Al7BN8 (space group Cm), interstitial W, an ordered alloy by DD-RSH-CAM (remark: this charge state isn't settled) → d_min(W–N), q = +6 1.77 Å, d_min(W–N), q = +5 1.76 Å, d_min(W–N), q = +2 1.95 Å, d_min(W–B), q = +1 1.90 Å, d_min(W–B), q = 0 1.84 Å, d_min(W–B), q = -1 1.85 Å